{"formula": "a single Cu adatom at a close-packed step, with Mg in every second site of its edge, of Cu(100)", "xc": "transition-state theory on PBEsol with r2SCAN+rVV10's prefactor", "remark": "the same calculation in r2SCAN+rVV10 missed its lab check on barriers; the adatom is metastable, as it's lower once it enters or rearranges the surface; the added element's arrangement is assumed", "downhill hop rate across the step edge, per path, 25 °C [s⁻¹]": 4.4, "downhill hop rate across the step edge, per path, 100 °C [s⁻¹]": 1400, "downhill hop rate across the step edge, per path, 250 °C [s⁻¹]": 1.1e+06, "downhill hop rate across the step edge, per path, 400 °C [s⁻¹]": 4.1e+07}